Within M06-SX, ordered Cd0.2Hg0.2Zn0.6S (Pm) is found to have a computed band gap of 2.24 eV.

A neutral vacant Ni site in NiCo3P4 (Pm) (cell size N_atoms = 32) was studied in r²SCAN, where its density of states within about 0.4 eV of the Fermi level equals 0.479 states/eV per atom.

A neutral Te-on-S antisite defect (site 2 of 3) in ordered Cd0.5Hg0.5S0.75Te0.25 (Pm) (32-atom supercell, referenced to the pure elements) was studied in r²SCAN, where its defect formation energy equals 0.35 eV.

Within HSE06, substitutional Hf on the Ti site in Ni7Ti (Fm-3m) (on 1 of 4 sublattice sites) (remark: doubtful: the cells may be in different spin or electronic states, so their differences needn't come from the stated change) is found to have a density of states within about 0.4 eV of the Fermi level of 0.227 states/eV per atom, a spin polarisation near the Fermi level of -28.40 % and a net spin moment of the cell of 13.31 μB.

The (100) surface of TiLaGe (P4/nmm) (8.2 Å thick) was studied in r²SCAN (remark: doubtful: it includes the strain energy of another functional's geometry), where its surface energy equals 1.22 J/m2.

Within r²SCAN, Pd3Rh3Sc5Y (Imm2) is found to have a volume of 17.8 Å³/atom.

Within MACE-MPA-0 (machine-learned potential), Ag4RuY5 (P4/mmm) is found to have a volume of 23.4 Å³/atom.

Within r²SCAN+SOC, the (100) surface of GaSc (Cmcm) (7.9 Å thick) is found to have a density of states within about 0.2 eV of the Fermi level of 0.996 states/eV per atom.

The (11-20) surface of ZnAg2Sr (R-3m) (6.8 Å thick) was studied in r²SCAN, where its work function equals 3.50 eV.

PtCo2 (Pnma) was studied in PBEsol, where its density of states within about 0.4 eV of the Fermi level equals 1.104 states/eV per atom, its spin polarisation near the Fermi level equals -51.78 % and its largest spin moment on one atom equals 1.802 μB.

Within HSE06, substitutional Sn on the Si site in Y4SiPTe2 (P2/m) (on 1 of 4 sublattice sites) is found to have a substitution energy of 0.49 eV.

A sheet of NbZrTe4 (C2/m) (2-layer-thick film) was studied in r²SCAN+D3(BJ), where its density of states within about 0.2 eV of the Fermi level equals 0.545 states/eV per atom.

Within r²SCAN+rVV10, a neutral Pb vacancy (4-fold site) in PbZnS2 (P3m1) (32-atom cell, from the pure elements) is found to have a defect formation energy of 2.47 eV.

Within PBEsol, substitutional Zn on the In site in ordered In0.25Ga0.5Al0.25P (Pm) (on 1 of 4 sublattice sites) is found to have a substitution energy of 0.40 eV.

In substituting for Sn (site 4 of 8) in AuCuSn2 (P3m1) (1 in 24) was studied in r²SCAN, where its substitution energy equals -0.27 eV.

WTi4Ge3 (I4/mcm) was studied in PBEsol, where its energy of formation equals -0.65 eV/atom.